First-principles data

1. ScCsSe<sub>2</sub>O<sub>8</sub> (space group P-3m1, No. 164): SCAN (remark: doubtful: it includes the strain energy of another functional's geometry) E<sub>f</sub> -1.7 eV atom⁻¹
2. NaCd<sub>4</sub>Bi<sub>3</sub> (space group P4/mmm, No. 123): MACE-MPA-0 (machine-learned potential) E<sub>f</sub> -0.1 eV atom⁻¹
3. Co<sub>2</sub>NiRuAl<sub>4</sub> (space group Pmm2, No. 25): r2SCAN meta-GGA E<sub>f</sub> -0.6 eV atom⁻¹
4. Rb3TaSeTe3 (space group R3m): rSCAN (remark: doubtful: it includes the strain energy of another functional's geometry) E<sub>f</sub> -1.0 eV atom⁻¹